DFT results

orthorhombic Eu<sub>3</sub>NbB<sub>7</sub> (Cmcm) was studied in PBE+U, where its ΔE<sub>f</sub> equals -0.07 eV per atom. Al3B3N5As (Amm2) was studied in PET-MAD-S 1.6 (machine-learned potential) (remark: doubtful: it includes the strain energy of another functional's geometry), where its ΔE<sub>f</sub> equals -0.60 eV per atom. Within MACE-MPA-0 (machine-learned potential), hexagonal Ni<sub>4</sub>Bi<sub>3</sub>Sb (P-6m2) is found to have a ΔE<sub>f</sub> of -0.09 eV per atom. Within optB88-vdW, orthorhombic AgInAsCl (I2<sub>1</sub>2<sub>1</sub>2<sub>1</sub>) is found to have a ΔE<sub>f</sub> of -0.33 eV per atom.